A Cl dopant on an O site (Cl(O)) (next to 4 Be) in orthorhombic Be₃CuO₄ (Amm2) (1 in 16) was studied in PBEsol, where its total spin moment ms of the cell equals 0.003 Bohr magnetons and its max. atomic spin moment ms equals 0.001 Bohr magnetons.
A neutral Li interstitial (Liᵢ) in ilmenite-type LiTaO₃ (40-atom cell) was studied in PBEsol, where its total spin moment ms of the cell equals 1 Bohr magnetons and its max. atomic spin moment ms equals 0.092 Bohr magnetons.
Within rSCAN, a N dopant on an O site (N(O)) (site 1 of 3) in monoclinic HfSi₃O₈ (C2/m) (12.5% N) is found to have a total spin moment ms of the cell of 1 Bohr magnetons and a max. atomic spin moment ms of 0.630 Bohr magnetons.
Within vdW-DF, a neutral missing Si atom (V(Si)) (site 5 of 5) in trigonal SnSi₅C₆ (P3m1) (36-atom cell) (remark: doubtful: the moment doesn't fit the electron count, so bands are partly filled on this k-mesh) is found to have a total spin moment ms of the cell of 1.122 Bohr magnetons and a max. atomic spin moment ms of 0.430 Bohr magnetons.
Cu substituting for Mg in perovskite KMgF3 (Pm-3m) (25% Cu) was studied in LDA+U, where its total spin moment ms of the cell equals 1 Bohr magnetons and its max. atomic spin moment ms equals 0.733 Bohr magnetons.
Within TPSS, an In dopant on a Sn site (In(Sn)) (4-fold site) in spinel Sn₃N₄ (1 in 12) (remark: doubtful) is found to have a total spin moment ms of the cell of 0.994 Bohr magnetons.
A Mn dopant on a Mg site (Mn(Mg)) (next to 2 Se and 2 Te) in tetragonal Mg₃SeTe₂ (I4̄m2) (16.7% Mn) was studied in r²SCAN, where its total spin moment ms of the cell equals 5 Bohr magnetons and its max. atomic spin moment ms equals 4.411 Bohr magnetons.
Within PBE+D3(BJ), a Bi dopant on a Mo site (Bi(Mo)) (next to 6 Se) in trigonal ordered MoS₀.₅Se₁.₅ (P3m1) (1 in 8) (remark: doubtful) is found to have a total spin moment ms of the cell of 0.255 Bohr magnetons and a max. atomic spin moment ms of 0.033 Bohr magnetons.
A Cd dopant on a Ti site (Cd(Ti)) in α-TiCl₃ (25% Cd) was studied in HSE03, where its total spin moment ms of the cell equals 2 Bohr magnetons and its max. atomic spin moment ms equals 0.822 Bohr magnetons.
A Fe dopant on a Si site (Fe(Si)) (site 1 of 2) in monoclinic HfSiO₄ (P2₁) (1 in 4) was studied in RPBE+U, where its total spin moment ms of the cell equals 4 Bohr magnetons and its max. atomic spin moment ms equals 3.522 Bohr magnetons.
Within PBEsol, a Fe dopant on a Mo site (Fe(Mo)) (next to 4 S and 2 Se) in triclinic ordered MoS₁.₅Se₀.₅ (P1̄) (1 in 8) is found to have a total spin moment ms of the cell of 2 Bohr magnetons and a max. atomic spin moment ms of 1.896 Bohr magnetons.
Within PBEsol, a neutral missing Ge atom (V(Ge)) (site 2 of 7) in trigonal Ge₇Si₅ (P3m1) (48-atom cell) (remark: doubtful: the moment doesn't fit the electron count, so bands are partly filled on this k-mesh) is found to have a total spin moment ms of the cell of 0.660 Bohr magnetons and a max. atomic spin moment ms of 0.063 Bohr magnetons.